First-principles data

Crystal; Space group; Case; Method; Remark; Result
CdSn5S6; No. 12; -; WC; doubtful: it includes the strain energy of another functional's geometry; enthalpy of formation -0.52 eV atom⁻¹
BaRuIrAs2; No. 119; -; DFT (r2SCAN); -; volume 21.6 Å3/atom
Mn3Ru2CoAs3; No. 38; (010)-oriented surface, 22.0 Å thin film; DFT (r2SCAN); -; "mean nearest-neighbour (NN) spacing 2.458 Å; film thickness measured between the outermost atomic centers 21.00 Å; minimum distance between any two atoms 2.334 Å"
Mn4As6S3; No. 160; germanium-on-arsenic substitution (site 2 of 4), on 1 of 12 sublattice sites; DFT (r2SCAN); -; near-Fermi-level density of states (DOS, window half-width ≈ 0.4 eV) 0.443 states/eV per atom
ScInGaN3; No. 5; neutral indium vacancy (site 1 of 2), supercell size: 36 atoms; DFT (r2SCAN); -; "average outward movement of the atoms coordinating the defect site 0.090 Å; largest host-atom relaxation distance 0.450 Å"
NiAg7; No. 225; magnesium-on-silver substitution (next to 12 Ag), on 1 of 28 sublattice sites; vdW-DF-cx; doubtful: it includes the strain energy of another functional's geometry; substitution energy E_sub -0.72 eV
ScSi2NbO8; No. 82; gallium-on-silicon substitution (site 2 of 2), on 1 of 4 sublattice sites; hybrid DFT (HSE06); -; "calculated max. energy gap near EF 3.717 eV; calculated E_LUMO − E_HOMO 0.303 eV; net magnetic moment of the simulation cell (spin only) 1 μB; maximum local spin moment 0.253 μB"
Bi2InO4F; No. 12; (010)-oriented surface, 3.4 Å thin film; vdW-DF-cx; -; EA 2.92 eV